First-principles data

[r2SCAN] La2Ir2Al2Ga (C2/m): ΔHf = -0.84 eV/atom
[PET-OMat-S (machine-learned potential)] triclinic Sc4Ta2BC3 (P1, #1): ΔHf = -0.52 eV/atom
[r2SCAN] tetragonal ZrTi3Pt4Pd8 (I4/mmm, #139): ΔHf = -0.81 eV/atom
[r2SCAN] GeSiO4 (Pmmm): ΔHf = -2.35 eV/atom
[HSE06] monoclinic Zn4SiGe3As8 (C2, #5) (remark: doubtful: it includes the strain energy of another functional's geometry): ΔHf = -0.20 eV/atom
[r2SCAN] hexagonal Ba2SrCl6 (P-62m, #189): ΔHf = -2.92 eV/atom
[PET-OMAD-S (machine-learned potential)] orthorhombic Ag3AuS2 (Ibam, #72) (remark: doubtful: it relaxed to a cell whose proportions differ from the given one's by over 8%): ΔHf = -0.02 eV/atom
[LDA] tetragonal SrCa2Au (P4mm, #99) (remark: doubtful: it includes the strain energy of another functional's geometry): ΔHf = -0.37 eV/atom
[MACE-MPA-0 (machine-learned potential)] rhombohedral Ag3Bi3ZrS8 (R-3m, #166): ΔHf = -0.49 eV/atom
[BEEF-vdW] tetragonal Zn2SnGeAs4 (I-4, #82) (remark: doubtful: it includes the strain energy of another functional's geometry): ΔHf = -0.15 eV/atom
[HSE06] HfTiAuCu (P4mm): ΔHf = -0.32 eV/atom
[r2SCAN+D3(BJ)] monoclinic Sr4AsP3F4 (Cm, #8): ΔHf = -2.60 eV/atom